Simulation summary

Q: What does r2SCAN give for orthorhombic ordered Ba₀.₅Sr₀.₅In (space group Pmm2, No. 25)?
A: The absorption cross section per particle volume (C_abs/V) for a small sphere immersed in water, 400 to 700 nm is 20 μm²/μm³ and the absorption cross section per particle volume (C_abs/V) for a small sphere immersed in water, 700 to 1350 nm is 6.7 μm²/μm³.

Q: What does r²SCAN+rVV10 give for LaY3Se4 (space group Pm-3m)?
A: The absorption cross section per particle volume (C_abs/V) for a small sphere immersed in water, 400 to 700 nm is 50 μm²/μm³ and the absorption cross section per particle volume (C_abs/V) for a small sphere immersed in water, 700 to 1350 nm is 7.1 μm²/μm³.

Task: estimate the r2SCAN result for CoMn3N4 (space group I-42m).
Answer: absorption cross section per particle volume (C_abs/V) for a small sphere immersed in water, 400 to 700 nm 20 μm²/μm³ and absorption cross section per particle volume (C_abs/V) for a small sphere immersed in water, 700 to 1350 nm 7.9 μm²/μm³

Q: What does r2SCAN give for tetragonal Mg₂RhPd (space group P4/mmm, No. 123)?
A: The absorption cross section per particle volume (C_abs/V) for a small sphere immersed in water, 400 to 700 nm is 23 μm²/μm³ and the absorption cross section per particle volume (C_abs/V) for a small sphere immersed in water, 700 to 1350 nm is 5.3 μm²/μm³.

Task: estimate the r2SCAN result for hexagonal Y₁₀Ge₃As₃ (space group P6̄2m, No. 189).
Answer: absorption cross section per particle volume (C_abs/V) for a small sphere immersed in water, 400 to 700 nm 15 μm²/μm³ and absorption cross section per particle volume (C_abs/V) for a small sphere immersed in water, 700 to 1350 nm 6.4 μm²/μm³

Q: What does r2SCAN give for epsilon-Cu₃Sn (space group Pmmn, No. 59)?
A: The absorption cross section per particle volume (C_abs/V) for a small sphere immersed in water, 400 to 700 nm is 14 μm²/μm³ and the absorption cross section per particle volume (C_abs/V) for a small sphere immersed in water, 700 to 1350 nm is 6.4 μm²/μm³.

Task: estimate the r2SCAN result for orthorhombic Y₆MgAg₅ (space group Immm, No. 71).
Answer: absorption cross section per particle volume (C_abs/V) for a small sphere immersed in water, 400 to 700 nm 29 μm²/μm³ and absorption cross section per particle volume (C_abs/V) for a small sphere immersed in water, 700 to 1350 nm 8.4 μm²/μm³

Q: What does r²SCAN+rVV10 give for tetragonal SrSnSb₂ (space group I4/mcm, No. 140)?
A: The absorption cross section per particle volume (C_abs/V) for a small sphere immersed in water, 400 to 700 nm is 8.8 μm²/μm³ and the absorption cross section per particle volume (C_abs/V) for a small sphere immersed in water, 700 to 1350 nm is 2.4 μm²/μm³.

Task: estimate the r2SCAN result for orthorhombic La₂Ag₃Au₄ (space group Fmmm, No. 69).
Answer: absorption cross section per particle volume (C_abs/V) for a small sphere immersed in water, 400 to 700 nm 23 μm²/μm³ and absorption cross section per particle volume (C_abs/V) for a small sphere immersed in water, 700 to 1350 nm 6.4 μm²/μm³

Task: estimate the r2SCAN result for monoclinic Ca₃Au₃Al₈ (space group C2/m, No. 12).
Answer: absorption cross section per particle volume (C_abs/V) for a small sphere immersed in water, 400 to 700 nm 13 μm²/μm³ and absorption cross section per particle volume (C_abs/V) for a small sphere immersed in water, 700 to 1350 nm 4.5 μm²/μm³

Q: What does r2SCAN give for hexagonal Zr₄SiC₂S (space group P6̄m2, No. 187)?
A: The absorption cross section per particle volume (C_abs/V) for a small sphere immersed in water, 400 to 700 nm is 17 μm²/μm³ and the absorption cross section per particle volume (C_abs/V) for a small sphere immersed in water, 700 to 1350 nm is 5.3 μm²/μm³.

Task: estimate the r2SCAN result for trigonal Zn₇GaAl₄ (space group P3̄m1, No. 164).
Answer: absorption cross section per particle volume (C_abs/V) for a small sphere immersed in water, 400 to 700 nm 4.6 μm²/μm³ and absorption cross section per particle volume (C_abs/V) for a small sphere immersed in water, 700 to 1350 nm 1.1 μm²/μm³